First-principles data

formula, symmetry, case, experiment, method, remark, result
FeCoB₂, Pmn2₁, -, -, GGA-PBEsol, -, volume 7.6 Å³/atom
ordered Zr₀.₅Ti₀.₅C(010), Pmmn, 4.8 Å slab, -, GGA-PBEsol, -, work function 4.19 eV
Al₂B₃N₅, C2, "neutral B monovacancy (site 2 of 2), pure-element reservoirs, 30-atom supercell", -, MACE-MPA-0 (machine-learned potential), -, defect formation energy 5.29 eV
CdHgSSe, P3m1, -, -, HSEsol, -, theoretical band gap 0.56 eV
GaAl₅P₄Sb₂, P1, "neutral P monovacancy (site 2 of 4), 24 atoms per supercell", -, r²SCAN, -, mean outward shift of the defect site's first shell of neighbours 0.003 Å; largest shift of a host atom 0.596 Å
rutile hafnium oxide(110), P4₂/mnm, 6.9 Å slab, HfO2 (phase not stated): electron affinity 2.7 eV, HSE06, -, electron affinity 2.94 eV
Cd₂HfO₄, Pbam, -, -, GGA-PBE, -, energy of formation -2.07 eV/atom
4H-silicon carbide(101̄0), -, 8.0 Å layer with hydrogen surface passivation, "bulk SiC (cubic, F-43m): smallest direct gap 6.0 eV (300 K)", HSE06@PBE, -, theoretical smallest direct gap 3.772 eV
vanadium dioxide (VO₂), Pnma, "(010) surface plane, 5.7 Å slab", -, GGA-PBEsol, -, mean distance to the nearest neighbour 1.767 Å; distance between the film's outermost nuclei 4.981 Å; shortest distance between two atoms 1.760 Å
β-molybdenum diboride(112̄0), -, 9.1 Å slab, -, GGA-PBEsol, doubtful: it includes the strain energy of another functional's geometry, surface energy 3.51 J/m2
CuPt-type GaAs₀.₅Sb₀.₅(112̄0), -, 6.3 Å slab, -, GGA-PBEsol, -, work function 4.79 eV
Li₃Al₂, R3̄m, -, -, GGA-PBE, -, density of states within about 0.2 eV of the Fermi level 0.197 states/eV per atom
PtPdGeSi, Pmn21, "(100) surface, 5.3 Å film", -, GGA-PBEsol, -, density of states within about 0.2 eV of the Fermi level 0.454 states/eV per atom
WGeSi, C2/m, "(001) surface, 18.3 Å film", -, WC, doubtful: it includes the strain energy of another functional's geometry, surface energy 1.52 J/m2
alpha-tungsten monoboride(110), I4₁/amd, 4.4 Å slab, -, r²SCAN, -, work function 4.67 eV
In₃GaTe₂Se₂, C2, -, -, r²SCAN, -, lattice constant a 10.84 Å; lattice constant b 8.560 Å; lattice constant c 6.731 Å; density 5.607 g/cm³; mean distance to the nearest neighbour 2.712 Å; β of the conventional cell 128.3 °